Computed values

Formula & Case & Method & Remark & Vibrational frequency in the harmonic approximation [1/cm] \\
\hline
NH2/NH-terminated β-Si3N4(0001) (6.0 NH2 nm⁻², 6.0 NH nm⁻²) & band of the C-C stretch of CH3 bonded to C (mixed with the wag of CH2 bonded to C and Si; one mode per cell) at the reacting site after the step N-H* + Si(nPr)(OMe)3 → N-Si(nPr)(OMe)2* + MeOH, A_cell = 1.5 nm² & DFT (PBEsol) & such values missed their lab check in r2SCAN+rVV10; the product may have lower forms & 1029 \\